[MS-PBEl] Au2Pb3 (space group P63/mmc), +1% biaxial strain in the (0001) plane, other dimensions held: density of states within about 0.2 eV of the Fermi level = 0.498 states/eV per atom